We ran r2SCAN on an O atom (bonded to 2 In and 1 Ga; 3.23 Å from the defect) at an O vacancy (charge +2; the missing O was bonded to 2 In and 2 Ga; nearest metals Ga at 2.1 Å, In at 2.3 Å, Ga at 2.4 Å, In at 2.7 Å and Ga at 3.3 Å) in amorphous In-Ga-Zn-O (In:Ga:Zn = 2:3:1) (remark: such values missed their lab check; a learned potential made the glass) and found that its quadrupole coupling C_Q of ¹⁷O is 3.80 MHz and its field-gradient asymmetry η is 0.55.

When a Ga substitutional on Si paired with a vanadium substitutional on Si in 4H-SiC (4H polytype, charge -1, spin 1/2, on the hexagonal site of Si and the quasi-cubic site of Si, about Cs symmetry, nucleus: Si with 4 C at 1.84 to 1.90 Å, 3.12 Å from the atom with the most spin, mean of 2 alike) is calculated with DD-PBE0 on HSE06 geometries (remark: the isotropic part lacks core polarization), the isotropic ²⁹Si hyperfine coupling a is -28.5 MHz and the axial ²⁹Si hyperfine coupling b (A∥ = a + 2b) is -1.63 MHz.

We ran HSE06 on Cr on Al's site in α-Al2O3 [R-3c] (charge +1, spin 1, about C1 symmetry, nucleus: Al with 6 O at 1.85 to 1.96 Å, 3.26 Å from the atom with the most spin, mean of 2 alike) (remark: the isotropic part lacks core polarization) and found that its isotropic ²⁷Al hyperfine coupling a is 4.12 MHz and its axial ²⁷Al hyperfine coupling b (A∥ = a + 2b) is 0.81 MHz.

When SiHCl₃* dissociation to SiCl₃* and H* on CH₃CH(CH₃)O-precovered (4.4 nm⁻²), Si-terminated C54-TiSi₂(111) (supercell area of 1.36 nm²) is calculated with RPBE//rev-vdW-DF2 (remark: the surface itself rearranges; the layer rearranges into a lower form than its reference; the layer has a lower arrangement that the search missed; the barrier may be too high, as the path starts above the reactants' lowest state; counts from the reactant's rearranged layer; the top may be too high, as its layer is in a higher form than the reactant's; the search may have missed a lower arrangement of the layer; the barrier may be too low, as DFT didn't follow the whole path; the reactant is unbound in this method, so this means little), the activation barrier from the adsorbed reactant is 2.29 eV.

When the reaction CH2C(O)CHCC* → CHC(O)CHCC* + H* on Rh(100) is calculated with r2SCAN+rVV10//rev-vdW-DF2 (remark: the same calculation in rev-vdW-DF2 missed its lab check), the activation barrier from the adsorbed reactant is 0.99 eV.

When a Ga atom (bonded to 4 O; 3.95 Å from the defect) at interstitial H (charge -1; as a hydroxyl; nearest metals Ga at 2.5 Å, Zn at 2.5 Å, Ga at 2.5 Å, Ga at 2.7 Å and Ga at 2.8 Å) in gallium zinc oxide (amorphous, 2 Ga per 1 Zn) is calculated with r2SCAN (remark: such values missed their lab check; a learned potential made the glass; metals trap two of the electrons), the quadrupole coupling C_Q of ⁷¹Ga is 11.7 MHz and the field-gradient asymmetry η is 0.32.

When a Zn atom (bonded to 4 O; 3.69 Å from the defect) at an O vacancy (charge +2; the missing O was bonded to 1 Ga and 3 Zn; nearest metals Zn at 2.5 Å, Zn at 2.7 Å, Zn at 2.8 Å, Zn at 2.9 Å and Ga at 3.0 Å) in amorphous Ga-Zn oxide (Ga:Zn = 1:2) is calculated with r2SCAN (remark: such values missed their lab check; a learned potential made the glass; includes a lasting rearrangement of the glass; the sign means little, as η is near 1), the quadrupole coupling C_Q of ⁶⁷Zn is -24.5 MHz and the field-gradient asymmetry η is 0.96.

We ran r2SCAN on an O atom (bonded to 2 Ga and 1 Zn; 3.48 Å from the defect) at interstitial H (charge -1; as a hydroxyl; nearest metals Zn at 2.4 Å, Zn at 2.5 Å, Ga at 2.6 Å, Ga at 2.7 Å and Zn at 2.7 Å) in gallium zinc oxide (amorphous, 1 Ga per 1 Zn) (remark: such values missed their lab check; a learned potential made the glass; metals trap two of the electrons; includes a lasting rearrangement of the glass) and found that its quadrupole coupling C_Q of ¹⁷O is 5.58 MHz and its field-gradient asymmetry η is 0.10.

We ran r2SCAN with HSE06 band edges on a Fe substitutional on C (Fe_C) in Si₂CN₄ [Aea2] (Δμ_Fe = -0.31 eV, Δμ_C = 0 eV, relative to the elemental phases) (remark: the host itself is unstable; the chemical potentials are unsure; not converged with the cell's size; not checked against measurements) and found that its formation energy with Fermi level at valence band top (charge +1) is 2.98 eV, its formation energy with Fermi level at valence band top (charge 0) is 4.29 eV, its formation energy with Fermi level at valence band top (charge -1) is 7.53 eV, its formation energy with Fermi level at valence band top (charge -2) is 11.76 eV and its formation energy with Fermi level in mid gap is 4.29 eV.

When the band of the C-C stretch of CH2 bonded to C and Si (mixed with the rock of CH3 bonded to C; the higher in wavenumber of 2 such; one mode per cell) at the reacting site after the step N-H* + Si(nPr)Cl3 → N-Si(nPr)Cl2* + HCl on β-Si₃N₄(0001) with 6.0 NH₂/nm² and 6.0 NH/nm² (1.5 nm² surface cell) is calculated with rev-vdW-DF2 (remark: such values missed their lab check in r2SCAN+rVV10; the product may have lower forms), the harmonic wavenumber is 1061 cm-1.

When gaseous Te(NHMe)(NEtMe) (name: (ethylmethylamido)(methylamido)tellurium) is calculated with ωB97X-D3(BJ), the shortest Te-N distance (center to ligand) is 1.988 Å, the longest Te-N distance (center to ligand) is 1.998 Å and the N-Te-N angle is 106 degrees.

We ran r2SCAN on wurtzite GaN with Be on 16.7% of the cation sites and Hf on 16.7% of the cation sites (stress-free, one quasi-random Ga32Be8Hf8N48 cell, uniform polarization reversal through the layered hexagonal structure) (remark: not checked against measurements) and found that its switching barrier is 298.4 meV per formula unit, its energy of the reversed state relative to the start, with the dopants left in place is -1.0 meV per formula unit and its spontaneous polarization (half the charge switched along c) is 124.8 μC/cm².